Simulation summary

We ran r2SCAN+rVV10 on a V adatom on bare InP(110) (remark: the adatom is metastable, as it's lower once it enters or rearranges the surface; it lies within the top layers, so is no ordinary adatom; functionals disagree on its spin) and found that its distance to the nearest P atom (at its lowest site) is 2.54 Å, its height above the clean surface's outermost atom (at its lowest site) is -0.01 Å, its Bader charge (at its lowest site) is 0.99 e and its magnitude of its Hirshfeld spin moment (at its lowest site) is 2.71 μB.